{"formula": "magnesium-doped GaN with a dopant concentration of 10^16.5 cm⁻³, annealed at 1000 °C after growth at 1000 °C, an anion share of 1 and a hydrogen partial pressure of 10^−1 bar", "xc": "r2SCAN", "remark": "hydrogen from H2 or its compound with the anion, whichever gives it the lower chemical potential", "Fermi level at 300 K [eV]": 0.230}
{"formula": "ZnO with 10^15 lithium dopant atoms per cubic centimetre, synthesized at 800 °C with the anion share set to 1", "xc": "r2SCAN", "Fermi level at 300 K [eV]": 0.294, "acceptor level [eV]": 0.234, "log10 of the solubility per cm³": 20.65, "supersaturation [eV]": -1.77}